We ran r2SCAN+rVV10 on the reaction O-[C3H9Si]* + Ru(EtCp)2 → O-Ru(EtCp)* + [C3H9Si]EtCp (Ru(EtCp)2 = bis(ethylcyclopentadienyl)ruthenium) at a full inhibitor layer of (diethylamino)trimethylsilane (bound by SiMe3(NEt2) + H* → SiC3H9* + C4H11N; 0.7 per nm²) on model SiOCH: methylated a-SiO2, 2.8 Si-CH3 nm⁻², 1.4 OH nm⁻² (1.45 nm² cell) (remark: not checked against measurements; from a constrained structure, not a true saddle; one patch of a glass that a learned potential made; the slab may have a lower form) and found that its transition-state energy (relative to the separated reactants) is 3.63 eV and its activation barrier (from the adsorbed state) is 4.38 eV.

When the reaction Ru(dmbd)(CO)3 → Ru(dmbd)(CO)3* (between the inhibitors; Ru(dmbd)(CO)3 = tricarbonyl(2,3-dimethylbutadiene)ruthenium) at a full inhibitor layer of (dimethylamino)trimethylsilane (bound by SiMe3(NMe2) → SiC5H14N* + ½ H2; 1.9 per nm²) on bare Ru(0001) (1.57 nm² cell) is calculated with r2SCAN+rVV10 (remark: not checked against measurements; the inhibitors move aside, over an unknown barrier; the top may be a constrained point on the way into the layer), the transition-state energy (relative to the separated reactants) is 0.67 eV and the activation barrier (from the adsorbed state) is 1.23 eV.